Computed values

formula; space group; case; method; remark; result; lab value
L12 Ni3Fe; Pm-3m; -; hybrid DFT (HSE06); -; magnetic moment per atom 1.51 μB/atom; saturation moment per atom 1.2 μB (Cu3Au type, ordered, approximate)
monoclinic V₇PbAl₄C₄; Cm, monoclinic; far pair; hybrid DFT (HSE06); doubtful: it includes the strain energy of another functional's geometry; energy change ΔE on forming the pair from isolated defects -0.912 eV; -